Q: What does r2SCAN-D4//ωB97X-D3(BJ) give for the fragmentation of an isolated AlF(NH₂)₂ molecule into AlF(NH₂)⁻ and NH₂ upon electron attachment (remark: not checked against measurements)?
A: The reaction threshold energy from thermochemistry at 0 K is 3.07 eV.

Task: estimate the B2GP-PLYP-D3(BJ)//ωB97X-D3(BJ) result for the gas-phase dissociative electron attachment e⁻ + SnMe2(NH2)2 → SnMe(NH2)2 + CH3⁻ (remark: not checked against measurements).
Answer: reaction threshold energy from thermochemistry at 0 K 2.82 eV

Task: estimate the PBE0-D3(BJ)//ωB97X-D3(BJ) result for the gas-phase dissociative electron attachment e⁻ + SbH2Ph → SbH2⁻ + Ph (remark: not checked against measurements).
Answer: reaction threshold energy from thermochemistry at 0 K 1.44 eV

Q: What does CCSD(T)//ωB97X-D3(BJ) give for the gas-phase dissociative ionization e⁻ + tBu → CMe2⁺ + CH3 + 2 e⁻ (parent molecule: tert-butyl radical) (remark: not checked against measurements)?
A: The reaction threshold energy from thermochemistry at 0 K is 11.65 eV.

Q: What does CCSD(T)//ωB97X-D3(BJ) give for the F-loss channel forming NiF₂⁻ in DEA to gaseous NiF₃ (remark: not checked against measurements)?
A: The reaction threshold energy from thermochemistry at 0 K is -0.46 eV.

Task: estimate the CCSD(T)//ωB97X-D3(BJ) result for the gas-phase dissociative ionization e⁻ + SnH3(iPr) → SnH3⁺ + iPr + 2 e⁻ (remark: not checked against measurements).
Answer: reaction threshold energy from thermochemistry at 0 K 10.26 eV

Q: What does PBE0-D3(BJ)//ωB97X-D3(BJ) give for the gas-phase dissociative ionization e⁻ + Mo(EtCp)(CO)(NO) → Mo(EtCp)(CO) + NO⁺ + 2 e⁻ (remark: not checked against measurements)?
A: The reaction threshold energy from thermochemistry at 0 K is 12.91 eV.

Task: estimate the CCSD(T)//ωB97X-D3(BJ) result for the gas-phase dissociative ionization e⁻ + MeCN → CH2CN + H⁺ + 2 e⁻ (parent molecule: acetonitrile).
Answer: reaction threshold energy from thermochemistry at 0 K 17.70 eV

Q: What does ωB97M-V//ωB97X-D3(BJ) give for ion-pair production in the gas phase (e + Ge(O)H → GeO⁺ + H⁻ + e) (remark: not checked against measurements; unsure, as CCSD(T) disagrees)?
A: The reaction threshold energy from thermochemistry at 0 K is 10.54 eV.

Q: What does r2SCAN-D4//ωB97X-D3(BJ) give for the dissociative (e,2e) ionization of gas-phase Mo(C₂H₄)(CO) to CO⁺ and neutral Mo(C₂H₄) (remark: not checked against measurements; a ground state's spin is unsure)?
A: The reaction threshold energy from thermochemistry at 0 K is 15.30 eV.

Task: estimate the PBE0-D3(BJ)//ωB97X-D3(BJ) result for the gas-phase dissociative ionization e⁻ + Rh(acac)(C2H4) → Rh(C2H4) + acac⁺ (rearranged) + 2 e⁻ (acac: acetylacetonato) (remark: not checked against measurements).
Answer: reaction threshold energy from thermochemistry at 0 K 11.73 eV

Task: estimate the PBE0-D3(BJ)//ωB97X-D3(BJ) result for the gas-phase dissociative electron attachment e⁻ + IrCp(PF3) → Ir(PF3) + Cp⁻ (remark: not checked against measurements; a ground state's spin is unsure).
Answer: reaction threshold energy from thermochemistry at 0 K 1.56 eV

Q: What does PBE0-D3(BJ)//ωB97X-D3(BJ) give for the gas-phase dissociative electron attachment e⁻ + MoCl4(NCMe) → MoCl3(NCMe)⁻ + Cl (NCMe: acetonitrile) (remark: not checked against measurements)?
A: The reaction threshold energy from thermochemistry at 0 K is 1.21 eV.

Task: estimate the B2GP-PLYP-D3(BJ)//ωB97X-D3(BJ) result for the dissociative (e,2e) ionization of gas-phase InCl(OH₂) to H₂O⁺ and neutral InCl (remark: not checked against measurements).
Answer: reaction threshold energy from thermochemistry at 0 K 12.84 eV

Q: What does CCSD(T)//ωB97X-D3(BJ) give for the gas-phase dissociative ionization e⁻ + ZnEtF → ZnEt + F⁺ + 2 e⁻ (remark: not checked against measurements)?
A: The reaction threshold energy from thermochemistry at 0 K is 22.90 eV.

Task: estimate the B2GP-PLYP-D3(BJ)//ωB97X-D3(BJ) result for the gas-phase dissociative electron attachment e⁻ + EtCOMe → CH3CH2C(O)CH2 + H⁻ (parent molecule: 2-butanone) (remark: not checked against measurements).
Answer: reaction threshold energy from thermochemistry at 0 K 3.52 eV

Q: What does CCSD(T)//ωB97X-D3(BJ) give for ion-pair production in the gas phase (e + SF₆ → SF₅⁺ + F⁻ + e) (remark: not checked against measurements)?
A: The reaction threshold energy from thermochemistry at 0 K is 10.68 eV.

Q: What does r2SCAN-D4//ωB97X-D3(BJ) give for the gas-phase dissociative electron attachment e⁻ + ZnCl(iPr-amd) → Zn(iPr-amd)⁻ + Cl (iPr-amd: N,N'-diisopropylacetamidinato) (remark: not checked against measurements)?
A: The reaction threshold energy from thermochemistry at 0 K is 3.73 eV.

Task: estimate the ωB97M-V//ωB97X-D3(BJ) result for the gas-phase dissociative ionization e⁻ + SiMe3(NHtBu) → SiMe3⁺ + NHtBu + 2 e⁻ (remark: not checked against measurements).
Answer: reaction threshold energy from thermochemistry at 0 K 10.50 eV

Task: estimate the ωB97M-V//ωB97X-D3(BJ) result for the gas-phase dissociative electron attachment e⁻ + AsCl2(SMe) → AsCl2 + SMe⁻ (remark: not checked against measurements).
Answer: reaction threshold energy from thermochemistry at 0 K 0.66 eV

Q: What does CCSD(T)//ωB97X-D3(BJ) give for the gas-phase dissociative electron attachment e⁻ + InEt2Cl → InEtCl⁻ + C2H5 (remark: not checked against measurements)?
A: The reaction threshold energy from thermochemistry at 0 K is 0.34 eV.

Task: estimate the ωB97M-V//ωB97X-D3(BJ) result for the gas-phase dissociative ionization e⁻ + n-C6H14 → CH3CHCH2CH2CH2CH3⁺ + H + 2 e⁻ (parent molecule: hexane).
Answer: reaction threshold energy from thermochemistry at 0 K 11.06 eV

Task: estimate the PBE0-D3(BJ)//ωB97X-D3(BJ) result for the gas-phase dissociative electron attachment e⁻ + ReO3(OMe) → ReO3⁻ + OCH3 (remark: not checked against measurements).
Answer: reaction threshold energy from thermochemistry at 0 K 0.72 eV

Q: What does r2SCAN-D4//ωB97X-D3(BJ) give for the gas-phase dissociative electron attachment e⁻ + GeH2(SMe2) → GeH(SMe2)⁻ (as loosely held pieces) + H (remark: not checked against measurements)?
A: The reaction threshold energy from thermochemistry at 0 K is 2.38 eV.